Crystal & Space group & Case & Method & Result & measured \\
\hline
NbP$_5$O$_{15}$ & C2 & - & r2SCAN meta-GGA & crystal density 2.73 g/cm³; formation energy with respect to competing phases 37 meV/atom; E$_{coh}$ 5.42 eV per atom & - \\
Nb3GaB5 & P-62m & - & r2SCAN meta-GGA & cell volume per atom 10.4 Å³/atom & - \\
β-K$_2$Te$_2$ & P6$_3$/mmc & - & r2SCAN+rVV10 & static ε$_r$ 6.8 & - \\
Li3CaHg2 & P6/mmm & - & DFT (PBEsol) & net spin moment 0.00 Bohr magnetons per atom & - \\
KCu4P2 & R-3m & - & DFT (PBE) & net spin moment 0.00 Bohr magnetons per atom & - \\
BaGe$_6$ & Cmcm & - & r2SCAN+rVV10 & ΔE$_f$ -0.21 eV per atom & - \\
LiPd$_3$H$_2$ & Cmmm & - & r2SCAN meta-GGA & net spin moment 0.00 Bohr magnetons per atom & - \\
Th$_2$Bi$_2$AsSe & P4mm & - & DFT (PBEsol) & cell volume per atom 27.1 Å³/atom & - \\
SnCl$_2$·H$_2$O & Pnma & - & r2SCAN meta-GGA & computed direct band gap 3.77 eV; computed band gap with SOC 3.71 eV & - \\
RbCrSCl & P4/nmm & - & HSE06 hybrid DFT & computed electronic band gap 2.10 eV & - \\
Pb$_2$HgBr$_6$ & P-31m & - & optB86b-vdW & ΔE$_f$ -0.72 eV per atom & - \\
MgPt$_2$Al$_2$ & P-3m1 & - & r2SCAN meta-GGA & ΔE$_f$ -0.98 eV per atom & - \\
CdO & Fm-3m & - & HSE06 hybrid DFT & computed direct band gap 2.27 eV & smallest direct gap = 2.3 eV (rock salt) \\
YAu$_2$Zn & Fm-3m & - & r2SCAN meta-GGA & cell volume per atom 19.5 Å³/atom & - \\
LiNiIn$_2$ & Fm-3m & - & r2SCAN, for the best-conducting or the mean polarisation & E$_{pl}$ of the lowest plasmon mode (best-conducting or average polarization) 12.03 eV & - \\
Ta$_2$Si$_2$CN$_4$ & P-3m1 & - & DFT-LDA & net spin moment 0.00 Bohr magnetons per atom & - \\
Rb$_2$Ga$_2$As$_2$O$_7$ & P-3m1 & - & r2SCAN meta-GGA & optical dielectric constant calculated with r2SCAN 2.80 & - \\
Hg$_5$Cl$_4$ & C2/m & - & the Bethe-Salpeter equation (on r2SCAN's bands) & BSE binding energy of the lowest singlet exciton 0.374 eV; first bright exciton energy above S$_1$ 0.000 meV; energy spacing from the lowest singlet exciton (S$_1$) to the first nondark one 0.000 meV; total oscillator strength f$_{tot}$ of the first bright exciton 4.83 per nm³; polarization-maximized oscillator strength of the lowest bright excitonic transition 14.5 per nm³ & - \\
K2LiSbTe3 & P213 & temperature: 300 & Boltzmann equation in PET-MAD, on a structure that the potential relaxed and DFT didn't & off-diagonal share of the lattice thermal conductivity at 300 K in an MLIP-based BTE calculation 22 %; MLIP-BTE ratio of four-phonon to total scattering for heat-conducting modes at T = 300 K 10 %; Λ$_{50}$ at 300 K (phonon BTE, MLIP) 14.2 nm & - \\
Cu$_3$VSe$_2$S$_2$ & Cmm2 & - & r2SCAN meta-GGA & m*$_{DOS}$,e 3.581 m₀; electron effective mass in the lightest direction 1.96 m₀; heaviest principal electron mass 2.35 m₀; energy of the next band above the CBM at the same k-point, relative to the CBM 0.28 eV; m*$_{DOS}$,h 1.093 m₀; effective hole mass m$_h$* along the direction of smallest mass 0.807 m₀ & - \\
YPt2Al2 & P4/nmm & - & r2SCAN meta-GGA & crystal density 9.74 g/cm³; formation energy with respect to competing phases 2 meV/atom; E$_{coh}$ 5.74 eV per atom; D(E$_F$) 0.57 per eV per atom & - \\
NaSbBr$_2$F$_2$ & P-1 & - & GLLB-SC & computed ΔE$_g$ (smallest vertical gap minus band gap, GLLB-SC) 0.05 eV & - \\
Zr$_3$TcOs$_2$ & P-3m1 & - & DFT (PBEsol) & logarithmically averaged phonon energy ħω_log 18.9 meV; λ⟨ω²⟩ 60 meV² & - \\
IrAsSe & Pca2$_1$ & - & r2SCAN+rVV10 & ΔE$_f$ -0.63 eV per atom & - \\